Computed values

monoclinic Hf0.5Zr0.5O2, space group P21/c, doped with gallium (12.5% of cation sites) and containing 3.12% compensating oxygen vacancies, clamped to the polar phase's (001) plane at +2% biaxial strain, in its own lowest orientation, one quasi-random Hf14Zr14Ga4O62 cell; r2SCAN+rVV10; effective number of nearest neighbors of O: 3.3; average bond length of O: 2.102 Å
missing O atom near the interface of a HfO2 film on Si(001), 0.3 Å into the amorphous HfO2 from interface 1, the upper (001) face of Si against HfO2, total charge 0, reaction: among the atoms of the O vacancy + H2, a step that breaks Si-H, Si-H and O-Hf and forms Si-H and Si-H; HSE06 (remark: one path at one site in one model; a more direct path may be much lower; not checked against measurements); forward reaction barrier: 1.16 eV; reverse reaction barrier: 0.85 eV
cubic Cu (Fm-3m, no. 225), Ru_Cu at the (111) extrinsic stacking fault; r2SCAN; net atomic charge of Ru from Bader analysis, site nearest the fault plane: -0.24 e; nearest-neighbour distance of Ru at the site closest to the fault plane: 2.552 Å; Bader charge of Ru far from the fault: -0.24 e; distance between Ru and its closest neighboring atom, far from the fault: 2.555 Å; relaxation volume far from the fault: 3.0 Å^3
hydroxylated α-cristobalite SiO2(101) (single silanols, 4.9 OH/nm²), Al atom (in C3H9Al; bonded to 3 C, and to O of the surface) of the adsorbed product of the step O-SiMe3* + Al2Me6 → O-Al2Me5* + SiMe4 (earlier: SiMe3(NMe2) binds at O-H and loses NMe2 as HNMe2), coverage 0.61 per nm²; PBEsol ΔSCF on r2SCAN+rVV10 geometries (remark: not checked against measurements; the product may have lower forms); core-level Al 2p3/2 binding-energy shift (relative to Al bonded to 4 C in gaseous Al2Me6): -0.12 eV
rock-salt YAs (Fm-3m); r2SCAN + Boltzmann transport with electron-phonon scattering (remark: this method missed its lab check on Hall coefficients for a constant mean free path; the functionals disagree on the Hall coefficient's sign); weak-field ordinary Hall coefficient at 295 K: -12.7 ×10⁻¹⁰ m³/C; phonon-limited μ_H(295 K): 33 cm²/(V s)
the gas-phase reaction AlCl2(OtBu) → AlCl2(OH) + Me2C=CH2; transition-state theory on ωB97M(2)//PBE0-D3(BJ) (remark: not checked against measurements); common logarithm of the unimolecular rate coefficient in the high-pressure limit (s⁻¹), 200 °C: -12.3; common logarithm of the unimolecular rate coefficient in the high-pressure limit (s⁻¹), 300 °C: -7.7; common logarithm of the unimolecular rate coefficient in the high-pressure limit (s⁻¹), 400 °C: -4.5
the aqueous cleavage of the Si-Si bond of SiH(GeH3)(SiH3)-SiH3 (a cluster model of SiGe) by HF, 3 further explicit waters, etchant at 1 mol/L, associative path; ωB97M-V/C-PCM//B3LYP-D4 (remark: this method missed its lab check); Gibbs free energy of association of the separated reactants into the reactant complex at 25 °C: 43.5 kJ/mol; Gibbs free energy of the intermediate (adduct) relative to the separated reactants at 25 °C: 97.4 kJ/mol; ΔG(separated reactants → TS2) at 25 °C (H transfer with Si–Si bond breaking): 130.5 kJ/mol; Gibbs energy ΔG of the post-reactive complex relative to the reactants at infinite separation (25 °C): -36.9 kJ/mol
gas-phase reaction TeH(NHtBu) → TeH(NH2) + Me2C=CH2; ωB97M-V//PBE0-D3(BJ) (remark: not checked against measurements); enthalpy of reaction at 298 K: 70.0 kJ/mol; free energy change ΔG for the reaction at 298 K, 1 bar: 18 kJ/mol; free energy change ΔG for the reaction at 500 K, 1 bar: -17 kJ/mol; free energy change ΔG for the reaction at 700 K, 1 bar: -52 kJ/mol
the second intermediate in the aqueous cleavage of the Si-N bond of Si(NHSiH3)2(OH)-NHSiH3 (a cluster model of silicon nitride) by HF2⁻, 3 further explicit waters, etchant at 1 mol/L, associative path; at this point: adduct; ωB97M-V/SMD//B3LYP-D4; WBI of the Si–N bond to the leaving group: 0.42; q_IAO(central Si): 1.79 e; net atomic charge of the leaving N from IAO population analysis: -0.94 e; bond order (Wiberg) of the new Si–F linkage: 0.46
silicon dangling bond backed by two Si and one Ge near the interface of HfO2/SiO2 on Si0.5Ge0.5(001) biaxially strained to Si, 0.5 Å into the Si0.5Ge0.5 from interface 1, the upper (001) face of Si0.5Ge0.5 against SiO2, total charge 0, reaction: Si• + H2 → Si-H + H; HSE06 (remark: one path at one site in one model; the bonds that change differ from those named; the released atom ends up bonded, not free; this method missed its lab check); forward reaction barrier: 1.44 eV; reverse reaction barrier: 1.22 eV; energy change of the reaction (products minus reactants): 0.21 eV
adsorbed iridium cluster of 4 atoms on clean α-MoO3(010), lowest flat-lying form; r2SCAN+rVV10; minimum Ir-Ir interatomic distance in the cluster: 2.42 Å; nearest-neighbour distance to surface O: 1.92 Å; overall charge state of the cluster from Bader charge analysis: 1.66 e; m_s of the cluster (Hirshfeld, net): 0.0 μ_B; cluster–support adhesion energy, E_adh (gas-phase cluster fixed in the adsorbed geometry as reference, positive for binding): 8.31 eV
triclinic ordered Hf0.5Zr0.5O2 (P-1, no. 2), Mg_Zr, an ordered alloy; r2SCAN with HSE06 band edges + a polaron self-interaction correction (remark: a charge may not be stable; such peaks were too low in GaN); free-to-bound emission peak (radiative electron capture, initial q = -1): 2.83 eV
Si dangling bond back-bonded to three Si atoms near the interface of a Si(001)/SiO2/ZrO2 stack, 0.7 Å into the Si from interface 4, the lower (001) face of Si against SiO2; r2SCAN (remark: one site in one model; a lower electronic state wasn't relaxed; the same calculation in HSE06 failed its lab check); Hubbard U of the defect level, U_eff, with q = 0 as the middle charge state: 0.74 eV
the gas-phase dissociative electron attachment e⁻ + Si(NCO) → Si + NCO⁻; CCSD(T)//ωB97X-D3(BJ) (remark: not checked against measurements); 0 K thermochemical threshold energy: 1.05 eV
bare Ru(0001), trimethylaluminium adsorbed on a full inhibitor layer of butanethiol (bound by BuSH → C4H9S* + ½ H2; 5.7 per nm²), 1.57 nm² cell; optB88-vdW//r2SCAN+rVV10 (remark: not checked against measurements); molecular adsorption energy (negative if bound): -0.51 eV
wurtzite GaN, Sn_i, in the lowest form on its migration path; r2SCAN (remark: a rival form or path lies close; not checked against measurements); defect relaxation volume in charge state +2 at E_F = E_VBM: 27.2 Å^3; relaxation volume for q = +2, E_F at the CBM: 38.6 Å^3
trigonal Ta2N (P-31m, no. 162), interstitial hydrogen (H_i) diffusion, no tunneling, in the slowest direction, along [001]; PBEsol + harmonic transition-state theory on rescaled r2SCAN geometries and vibrations (remark: not checked against measurements; reaching this path from the most stable site may cost more); log10 of the diffusion coefficient in m²/s at 100 °C: -19.7; log10 of the diffusion coefficient in m²/s at 400 °C: -13.6; log10 of the diffusion coefficient in m²/s at 800 °C: -10.9; effective activation energy of diffusivity, −k_B d(ln D)/d(1/T), at 400 °C: 1.00 eV; log₁₀ of the diffusivity prefactor in m²/s at 400 °C: -6.2
the reaction CH3C(C)OH* → CH3C(C)O* + H* on Rh(111); rev-vdW-DF2 (remark: not checked against measurements); reaction energy for separately adsorbed reactants and products: 0.07 eV
interstitial H in amorphous In-Zn oxide (In:Zn = 2:1), charge +1, as a hydroxyl whose O is bonded to Zn at 2.14 Å, In at 2.17 Å, In at 2.27 Å, with the next O 1.97 Å from H; r2SCAN (remark: a learned potential made the glass; this method's wavenumbers just missed their lab check); harmonic ν(O-H): 3508 cm-1; O–H bond length: 0.977 Å; Bader charge on H: 0.60 e
combined attack of HF and H3O⁺ on an In(OH)F(H2O)-NHIn(OH)2(H2O) cluster representing InN with In–N bond rupture in aqueous medium, 3 further explicit waters, etchant at 1 mol/L, its parts already together, a path on which the metal first binds the new group; ωB97M-V/C-PCM//B3LYP-D4 (remark: this method missed its lab check; the change with temperature is unreliable; the metal has fewer neighbors than in many solids, so may react far more easily than its film; the metal may hold too few waters; ωB97M-V's barriers on metals are below measured ones; forms with a further bridge, which can be much lower, were left out); log10 of the per-bond transition state theory rate in s⁻¹ at 80 °C with 1 M preformed etchant complex: 0.0
bare molybdenum(110), reaction [C4H9S]* + Mo(NMe2)4 → NMe2* + [C4H9S]Mo(NMe2)3 (Mo(NMe2)4 = tetrakis(dimethylamido)molybdenum) at a full inhibitor layer of butanethiol (bound by BuSH → C4H9S* + ½ H2; 5.9 per nm²), less one molecule per cell,, 1.54 nm² cell; optB88-vdW//r2SCAN+rVV10 (remark: not checked against measurements; from a constrained structure, not a true saddle; its electronic state is in doubt); saddle-point energy relative to the isolated reactants: 6.01 eV; activation energy E_a referenced to the adsorbed state: 6.83 eV
gaseous TeOCl, name: chlorooxotellurium; ωB97M-V//ωB97X-D3(BJ) (remark: a ground state's spin is unsure); adiabatic electron affinity EA_ad: 2.23 eV
fluorinated monoclinic ZrO2(-111), with 18.0 F per nm², etch step *ZrF5 + HCl(g) → *ZrF5-Cl + H (on 1 O) (HCl splitting its H-Cl bond), 1.33 nm² cell; rev-vdW-DF2//r2SCAN+rVV10 (remark: not checked against measurements; a surface atom is also pulled from its site; other bonds change too; the product isn't quite the equation's; the surface is metastable, as it has a lower form); energy change on forming the product from the separated reactants: 0.83 eV
gaseous Ge(OH)4, name: tetrahydroxygermane; ωB97X-D3(BJ); distance between the central Ge atom and a coordinating O atom: 1.757 Å; min ∠O-Ge-O: 106 °; ∠(O–Ge–O)_max: 116 °